{"compound": "interstitial O at the asymmetric 70° grain boundary (10 -6 -4 1)/(8 -6 -2 -9) in hcp Ru", "system": "site ranked 56 of 137 from the most stable by a learned potential, 0.99 solute atoms per nm²", "method": "DFT-PBEsol", "remark": "not checked against measurements", "solute segregation energy with respect to the most stable solute site in bulk Ru (negative for attraction) [eV]": -1.04}